With transition-state theory with Eckart tunneling on ωB97M-V//ωB97X-D3(BJ), we obtain for the gas-phase abstraction MoO2(acac)2 + OH → MoO2(CH3C(O)CHC(CH2)O)(acac) + H2O (acac: acetylacetonate) (remark: not checked against measurements; overstated, as the saddle lies below the reactants) a log10 of the reaction probability per collision (100 °C, high-pressure limit) of -3.5, a log10 of the reaction probability per collision (200 °C, high-pressure limit) of -3.7, a log10 of the reaction probability per collision (300 °C, high-pressure limit) of -3.8 and a log10 of the reaction probability per collision (400 °C, high-pressure limit) of -3.8. With HSE06 on r2SCAN+rVV10 geometries, we obtain for a parallel-aligned GaSe homobilayer with AbbA-BccB stacking order (ε$_{biaxial}$ = +4%, registry given bottom first, anions in caps) (remark: not checked against measurements) a mean electrostatic potential at the upper layer's atoms minus the lower's of -7.8 mV.